DFT results

| formula | symmetry | system | method | remark | total magnetization of the cell [μ_B] | maximum atom-resolved spin moment [μ_B] |
|---|---|---|---|---|---|---|
| WMoO$_6$ | P4mm | Nb$_{W}$ center, 1 in 4 | rev-vdW-DF2 | doubtful | 0.111 | 0.008 |
| MgCoGeO$_4$ | Imma | Na$_{Mg}$ center, 1 in 4 | DFT-PBEsol | doubtful | 0.000 | 2.419 |
| GaAl$_3$O$_6$ | R3 | Cd$_{Ga}$ center, 1 in 4 | WC | - | 1 | 0.102 |
| Mg3Zn5O8 | P3m1 | neutral Mg vacancy (site 3 of 3), 48-atom cell | DFT-PBEsol | doubtful: the moment doesn't fit the electron count, so bands are partly filled on this k-mesh | 1.838 | 0.310 |